Computed values

LiK₅O₂S (#123) / r2SCAN+rVV10 / V/N 25.8 Å3/atom